DFT results

crystal	theory	energy from the start [eV]
SiC: 4H-SiC with 1 B, 2 C and 1 N added, and 1 Si removed, in charge state +1, structure dee9c6	PBEsol	-0.12